Computed values

SrB2C2 in No. 140, (102) facet by DFT (r2SCAN) → ionization potential (IP) 3.67 eV
Lu2Nb3N in P4/nmm, interstitial He by DFT (r2SCAN) → single-atom helium binding energy in the host -1.68 eV, volume change on inserting one He atom 7.0 Å³, change in the cell's net magnetic moment due to a single helium interstitial 0.00 μ_B